Mg7Cd3Se2S8 [P3m1]
functional: r2SCAN
density ρ: 3.17 g/cm³
ΔE vs. competing phases: 30 meV/atom
crystal binding energy relative to isolated atoms: 3.57 eV/atom

Sr₄Sb₂Se [I4̄2d]
functional: r2SCAN+rVV10
density ρ: 4.76 g/cm³
ΔE vs. competing phases: 9 meV/atom
crystal binding energy relative to isolated atoms: 3.87 eV/atom